Calculated properties

According to B3LYP-D4/C-PCM, the intermediate in the aqueous cleavage of the Si-H bond of Si-H on the dimer of a nine-atom cage cut from Si(100) and capped with H (a cluster model of silicon) by F⁻ (3 further explicit waters, etchant at 1 mol/L, associative path; at this point: adduct) has a Si-H distance (bond to the leaving group) of 1.493 Å, a Si-F distance (new bond) of 1.930 Å and an angle between the new bond and the bond to the leaving group of 86 degrees. According to ωB97X-D3(BJ), the gas-phase oxidative addition Ir(EtCp)(CO) + SiH2Cl2 → IrH(SiHCl2)(EtCp)(CO) has a Si-H distance (broken bond, in the product) of 2.51 Å, a Si-H Mayer bond order (broken bond, in the product) of 0.10, a Ir-Si distance (new bond in the product) of 2.29 Å, a Ir-Si Mayer bond order (new bond in the product) of 0.93, a Ir-H distance (new bond in the product) of 1.59 Å and a Ir-H Mayer bond order (new bond in the product) of 0.82. According to ωB97X-D3(BJ), SiHF<sub>3</sub> + AlH<sub>3</sub> → SiH<sub>2</sub>F<sub>2</sub> + AlH<sub>2</sub>F (gas-phase ligand exchange) has a Si-H distance (new bond in the first product) of 1.47 Å, a Si-H Mayer bond order (new bond in the first product) of 0.95, a Hirshfeld charge on the Si in the first product of 0.53 e, a Al-F distance (new bond in the second product) of 1.66 Å, a Al-F Mayer bond order (new bond in the second product) of 1.08 and a Hirshfeld charge on the Al in the second product of 0.61 e. According to B3LYP-D4/C-PCM, the first transition state in the aqueous oxidation of the Si-H bond of SiH(SiH3)F-H (a cluster model of silicon) by H2O2 (3 further explicit waters, etchant at 1 mol/L, multistep oxidation; at this point: Si-O forms and H transfer) has a Si-H distance (bond to the leaving group) of 1.487 Å, a magnitude of the imaginary frequency of 363 cm-1, a Si-O distance (forming bond) of 1.996 Å and an angle between the forming bond and the bond to the leaving group of 80 degrees. At the ωB97X-D3(BJ) level, the initial complex formed between RuCl2(CO)2 and SiH2Cl2 in the gas phase before the oxidative-addition step that yields RuH(SiHCl2)Cl2(CO)2 (singlet) shows a Si-H distance (bond that the reaction breaks) of 1.46 Å, a Si-H Mayer bond order (bond that the reaction breaks) of 0.95, a Ru-Si distance (bond that the reaction forms) of 3.64 Å, a Ru-Si Mayer bond order (bond that the reaction forms) of 0.00, a Ru-H distance (bond that the reaction forms) of 3.72 Å and a Ru-H Mayer bond order (bond that the reaction forms) of 0.00. At the ωB97X-D3(BJ) level, the activated complex of the bimolecular gas-phase abstraction in which SiH<sub>2</sub>I<sub>2</sub> and CF<sub>3</sub> react to form SiHI<sub>2</sub> and CHF<sub>3</sub> (reaction path with spin multiplicity 2) shows a Si-H distance (breaking bond) of 1.58 Å, a Si-H Mayer bond order (breaking bond) of 0.71, a C-H distance (forming bond) of 1.63 Å and a C-H Mayer bond order (forming bond) of 0.27.